Computed values

[r²SCAN+rVV10] PbBiTcO7 (P-3): volume = 16.7 A^3/atom
[r²SCAN+rVV10] ReBiPbO7 (P-3): E_f = -1.42 eV atom⁻¹
[HSE06] GaAg9TeS5 (P213): calculated minimum direct band gap = 1.05 eV
[r²SCAN+rVV10] Ra2RuH6 (Fm-3m): D_calc = 6.73 g/cm³, formation energy ΔE_cp relative to the most competing phases = -228 meV atom⁻¹, energy of cohesion = 3.28 eV atom⁻¹
[PBEsol] (111)-oriented silicon strained by −2.5% and fully capped with CH3 and SiH3 groups in a 2:1 ratio (remark: counted from the hydrogen-terminated face): Δ(surface stress) = -0.637 N/m
[r²SCAN+rVV10] Y2BaSe4 (Pnma): E_f = -2.32 eV atom⁻¹
[r²SCAN+rVV10] AlOBr (Pca21): E_f = -2.40 eV atom⁻¹
[r2SCAN] KSiBO4 (P-6): D_calc = 2.89 g/cm³, formation energy ΔE_cp relative to the most competing phases = 42 meV atom⁻¹, energy of cohesion = 6.00 eV atom⁻¹
[PBE] V8Pt (I4/mmm), (110) surface: specific surface energy = 2.39 J/m^2
[r²SCAN+rVV10] Tl3RbO2F4 (Pmc21), (010)-oriented surface: specific surface energy = 0.28 J/m^2
[VASP (PBEsol with hybrid band edges)] germanium with gallium and antimony concentrations of 10^19.92 and 10^16 cm⁻³ respectively, grown at 900 °C under a hydrogen partial pressure of 10^−1 bar and post-annealed at 300 °C (remark: in holes, at the solubility limit): log10 doping limit (cm⁻³) = 20.67
[r2SCAN] SnGaIr (F-43m): D_calc = 10.95 g/cm³, formation energy ΔE_cp relative to the most competing phases = 77 meV atom⁻¹, energy of cohesion = 4.73 eV atom⁻¹, electronic density of states at the Fermi level N(E_F) = 0.51 per eV per atom
[r²SCAN+U] VBiBaO6 (P3): D_calc = 5.81 g/cm³, formation energy ΔE_cp relative to the most competing phases = 150 meV atom⁻¹
[G0W0 with the Bethe-Salpeter equation (from r²SCAN)] CaSi2B2O8 (Pnma): calculated G0W0+BSE optical gap = 8.29 eV, lowest direct excitonic transition energy from G₀W₀ and the Bethe–Salpeter equation = 8.29 eV, calculated excitonic binding energy entering the optical bandgap = 0.88 eV
[PBEsol] Cd primary knock-on atom in GaP strained by −1%: energy stored in the Frenkel pair = 4.40 eV
[PBEsol Born-Oppenheimer dynamics] Hg primary knock-on atom in GaSb strained by −1%: displacement threshold = 4.52 eV
[our DFT code (PBEsol)] In2O3: In2O3 with 2 F and 1 H added, in charge state −1, structure 7700da: energy relative to the starting structure = -0.41 eV
[HSE06] CrUO9S (P21/c): calculated band gap = 3.87 eV
[r²SCAN+rVV10] Pd2B (Pnnm), (010)-oriented surface: vacuum work function = 4.58 eV
[HSE06+D3] BiBr3 (C2/m): magnetic moment = 0.00 μ_B/atom
[r²SCAN+rVV10] YLuO2Br2 (Pmma): self-trapping energy of the hole polaron = 0.25 eV, position of the hole polaron level relative to the valence band edge = 1.35 eV
[r2SCAN] γ-Ca2SiO4 (Pnma): E_f = -3.33 eV atom⁻¹; vs experimental value: formation enthalpy = -2317.9 kJ/mol (gamma)
[r²SCAN+rVV10] YOCl (R-3m): self-trapping energy of the hole polaron = 0.44 eV, position of the hole polaron level relative to the valence band edge = 1.70 eV
[r²SCAN+rVV10] LaRbS2 (R-3m): magnetic moment = 0.00 μ_B/atom
[r2SCAN] full-Heusler Pd2YSb: E_f = -0.89 eV atom⁻¹
[r2SCAN] Sn2ZnIrLa (P4/nmm): D_calc = 9.22 g/cm³, formation energy ΔE_cp relative to the most competing phases = 15 meV atom⁻¹, energy of cohesion = 4.44 eV atom⁻¹, electronic density of states at the Fermi level N(E_F) = 0.42 per eV per atom
[band alignment (HSE06, as a correction to r²SCAN+rVV10)] SnInF3 (R-3), (0001)-oriented surface, against: Si: HSE06 electron injection barrier from Si = 1.83 eV, HSE06 valence band offset E_v(Si) − E_v(material) = -0.24 eV, HSE06 limiting injection barrier from Si = -0.24 eV
[our DFT code (PBEsol)] Si: silicon with 1 B and 2 O added, and 2 Si removed, in charge state −1, structure 8866b2: energy relative to the starting structure = -0.25 eV
[r²SCAN+rVV10] ZnBeS2 (P3m1): volume = 16.8 A^3/atom
[r2SCAN] Mn4Rh7Ge6 (Im-3m): maximum on-site magnetic moment = 4.17 μB, μ_0M_s = 0.00 T, unsigned degree of spin polarisation at E_F = 0.0 %, E(lowest non-FM order) − E(FM) = -15 meV per magnetic atom
[r²SCAN+rVV10] CdPd2Ca2 (P4/mbm), (100)-oriented surface, alternative termination: vacuum work function = 3.52 eV
[r2SCAN] PdSeO4 (C2/c): E_f = -0.55 eV atom⁻¹